Simulation summary

At the r2SCAN+rVV10 level, MgCdO2 (P4/mmm) shows a theoretical bandgap of 0.0 eV.

At the PW91 level, rhombohedral Mg₅Ag (R32, #155) shows a volume per atom of 21 Å³/atom.